Simulation summary

formula; space group; case; functional; remark; result
rhombohedral Pd3Se4; R-3m, #166; Te_Se defect (site 1 of 2), 1 in 16; rVV10; -; substitution energy 0.0 eV
monoclinic Sr3PbCu2O6; C2, #5; -; r2SCAN; doubtful; "hole mass (harmonic mean over directions) 0.715 m_e; largest spin moment on one atom 0.457 μB"
TiAuAl; P-6m2; (11-20) surface, 6.5 Å film; rev-vdW-DF2; -; density of states within about 0.2 eV of the Fermi level 1.145 states/eV per atom
monoclinic ScZr2Au6; C2/m, #12; -; HSE12s; -; density of states within about 0.2 eV of the Fermi level 0.309 states/eV per atom
trigonal PtNiCuAl3; P3m1, #156; neutral Cu_Pt defect, 36-atom cell, from the pure elements; PET-MAD-S 1.6 (machine-learned potential); -; formation energy 1.9 eV
cinnabar-type HgSe; P3221; Re substituting for Hg, 1 in 12; PET-OMat-S (machine-learned potential); -; substitution energy 2.3 eV
tetragonal PbSe2; I4/mcm, #140; (100) facet, 12.8 Å film; PBEsol; -; ionization energy 4.7 eV
monoclinic K3NbO2SeS; Cm, #8; -; HSE06; -; "shear modulus (Hill average) 8.63 GPa; Young's modulus (Hill average) 21.73 GPa; Poisson's ratio (Hill average) 0.259; longitudinal speed of sound in a polycrystal 3.243 km/s; transverse speed of sound in a polycrystal 1.850 km/s; elastic Debye temperature 199.1 K"
triclinic Zr8Zn3CdO2; P1, #1; -; vdW-DF-cx; doubtful: it includes the strain energy of another functional's geometry; formation energy -1.0 eV/atom
monoclinic LaCu2Bi2S2O4; C2/m, #12; Cl_S defect, 1 in 8; HSE06+D3(BJ); -; substitution energy -1.3 eV
rhombohedral TlAsF6; R-3, #148; (11-20) facet, 11.3 Å film; PBEsol; -; ionization energy 8.9 eV
MoSi2-type Ti2Pd; I4/mmm, #139; Fe_Pd defect, 1 in 9; r2SCAN+rVV10; doubtful; substitution energy 1.5 eV
hexagonal YbZnPb; P63mc, #186; (10-10) facet, 12.2 Å film; HSE06; doubtful; density of states within about 0.2 eV of the Fermi level 0.370 states/eV per atom
Ca3Mg2Au3; P63/mcm; neutral Au-on-Mg antisite, 32-atom cell, from the pure elements; r2SCAN+SOC; doubtful: it includes the strain energy of another functional's geometry; formation energy -0.2 eV
tetragonal Sr8Pd5Au; I-4, #82; K_Sr defect (next to 1 Au and 2 Pd), 1 in 16; PBEsol; doubtful; substitution energy 1.1 eV
rhombohedral Ca4Ag2InGa; R-3m, #166; (11-20) facet, 13.0 Å film; TASK; -; density of states within about 0.2 eV of the Fermi level 0.504 states/eV per atom